{"formula": "VO2", "sg": "Pbca", "xc": "r2SCAN", "largest atomic moment [μB]": 0.81, "magnetisation [T]": 0.38, "size of the spin polarisation at Fermi level [%]": 100, "lead of parallel spins over the best other order [meV per magnetic atom]": 34}
{"formula": "LiCoCrF6", "sg": "Cmmm", "xc": "r²SCAN+U", "largest atomic moment [μB]": 2.63, "magnetisation [T]": 0.00, "lead of parallel spins over the best other order [meV per magnetic atom]": -7}
{"formula": "VTe2", "sg": "R3m", "xc": "r2SCAN", "largest atomic moment [μB]": 1.25, "magnetisation [T]": 0.00, "lead of parallel spins over the best other order [meV per magnetic atom]": -2}
{"formula": "W4Co2Ni3Be3", "sg": "Amm2", "xc": "r2SCAN", "largest atomic moment [μB]": 1.59, "magnetisation [T]": 0.40, "size of the spin polarisation at Fermi level [%]": 5, "lead of parallel spins over the best other order [meV per magnetic atom]": 28}
{"formula": "NiCr2TcO6", "sg": "R3", "xc": "r²SCAN+U", "largest atomic moment [μB]": 2.44, "magnetisation [T]": 0.00, "lead of parallel spins over the best other order [meV per magnetic atom]": -81}
{"formula": "K2CdPdF6", "sg": "Fm-3m", "xc": "r2SCAN", "largest atomic moment [μB]": 1.39, "magnetisation [T]": 0.00, "lead of parallel spins over the best other order [meV per magnetic atom]": -24}
{"formula": "NaBe2CrO4", "sg": "R-3m", "xc": "r²SCAN+U", "largest atomic moment [μB]": 2.37, "magnetisation [T]": 0.00, "lead of parallel spins over the best other order [meV per magnetic atom]": -83}
{"formula": "MnVBr4", "sg": "P21/c", "xc": "r²SCAN+U", "largest atomic moment [μB]": 4.54, "magnetisation [T]": 0.00, "lead of parallel spins over the best other order [meV per magnetic atom]": -8}
{"formula": "CrPCl8", "sg": "C2/c", "xc": "r²SCAN+rVV10", "remark": "the magnetic order is undecided", "largest atomic moment [μB]": 2.66, "magnetisation [T]": 0.14, "lead of parallel spins over the best other order [meV per magnetic atom]": 0.0}
{"formula": "BeMnSiO4", "sg": "I-4", "xc": "r²SCAN+U", "largest atomic moment [μB]": 4.16, "magnetisation [T]": 0.00, "lead of parallel spins over the best other order [meV per magnetic atom]": -7.1}
{"formula": "U3Co2Ga3", "sg": "Cmcm", "xc": "r2SCAN", "largest atomic moment [μB]": 2.47, "magnetisation [T]": 0.48, "size of the spin polarisation at Fermi level [%]": 30}
{"formula": "Co3GeSi2", "sg": "Pmc21", "xc": "r2SCAN", "largest atomic moment [μB]": 0.89, "magnetisation [T]": 0.00, "lead of parallel spins over the best other order [meV per magnetic atom]": -38}
{"formula": "CrAl4", "sg": "I4/m", "xc": "r2SCAN", "largest atomic moment [μB]": 2.77, "magnetisation [T]": 0.00, "size of the spin polarisation at Fermi level [%]": 0.0, "lead of parallel spins over the best other order [meV per magnetic atom]": -116}
{"formula": "Rb3Pd4F12", "sg": "P4/mmm", "xc": "r2SCAN", "largest atomic moment [μB]": 1.19, "magnetisation [T]": 0.00, "lead of parallel spins over the best other order [meV per magnetic atom]": -223}
{"formula": "LiFeF5", "sg": "C2/c", "xc": "r²SCAN+U", "largest atomic moment [μB]": 3.24, "magnetisation [T]": 0.00, "lead of parallel spins over the best other order [meV per magnetic atom]": -45}
{"formula": "NbCoGe", "sg": "Pnma", "xc": "r2SCAN", "remark": "the magnetic order is undecided", "largest atomic moment [μB]": 0.55, "magnetisation [T]": 0.00, "size of the spin polarisation at Fermi level [%]": 0.0, "lead of parallel spins over the best other order [meV per magnetic atom]": -2}